compound  system  theory  remark  thermodynamically stable charge state for E_F at the GaN valence band maximum [e]  equilibrium charge state with E_F at the conduction band edge of GaN [e]
C on Ga's site near the interface of Si3N4 on the polar faces of GaN  0.5 Å into the GaN from interface 1, the Ga face, (0001), of GaN against Si3N4  r²SCAN  one site in one model; shallow levels aren't counted; includes a wider rearrangement of the stack  1  -1